Compound, Case, Theory, Zinc-67 nuclear quadrupole coupling constant (NQCC) [MHz], Spin-up minus spin-down electron count in the atom's Voronoi cell [electrons]
wurtzite OZn, "vanadium substituting for zinc, charge +1, spin 1, about C3v symmetry, nucleus: Zn with 4 O at 1.95 to 2.04 Å, 3.22 Å from the atom with the most spin, mean of 3 alike", PBEsol on HSE06 geometries, 14.3, 0.004